Simulation summary

PdCu3 (111) on top of hexagonal BN (0001) / r²SCAN+rVV10 with HSE06 band edges (remark: this method failed a lab check: a barrier's change between two metals on one substrate) / Schottky barrier height for electrons 2.79 eV / Schottky barrier height for holes 2.73 eV
Mg (10-10) on top of SrCaSn (100) / r²SCAN+rVV10 with HSE06 band edges (remark: this method failed a lab check: a barrier's change between two metals on one substrate) / Schottky barrier height for electrons 0.218 eV / Schottky barrier height for holes 0.401 eV
Ag (100) on top of TlInTe2 (100) / r²SCAN+rVV10 with HSE06 band edges (remark: this method failed a lab check: a barrier's change between two metals on one substrate) / Schottky barrier height for electrons 0.125 eV / Schottky barrier height for holes 0.788 eV
VTc (100) on top of Al4CO4 (010) / r²SCAN+rVV10 with HSE06 band edges (remark: this method failed a lab check: a barrier's change between two metals on one substrate) / Schottky barrier height for electrons 1.86 eV / Schottky barrier height for holes 3.34 eV